Calculated properties

r2SCAN ΔSCF gives Be on the B site paired with O on the N site in h-boron nitride in P6_3/mmc, hexagonal (at the measured lattice, charge 0, atom: B with 2 N at 1.42 to 1.43 Å and 1 O at 1.44 Å, 1.4 Å from the defect) (remark: such values missed their lab check, which had only other elements) a ΔBE(B 1s) vs. defect-free bulk of 1.37 eV, an initial-state contribution to the B 1s core-level shift relative to the perfect crystal of 1.27 eV and a final-state contribution to the B 1s core-level shift relative to the perfect crystal of 0.10 eV.